First-principles data

1. O vacancy near the interface of amorphous HfO$_2$ on single-layer WS$_2$, 6.1 Å into the amorphous HfO2 from interface 1, total charge 0, reaction: the O vacancy + H2 → 2 H on its cations: r²SCAN+rVV10 + harmonic transition-state theory (remark: one path at one site in one model; the H2 is bound to the site; only H's modes are counted; no tunnelling; not checked against measurements) kinetic isotope effect on the reverse rate, hydrogen over deuterium (at 125 °C) 1.7, kinetic isotope effect on the reverse rate, hydrogen over deuterium (at 400 °C) 1.5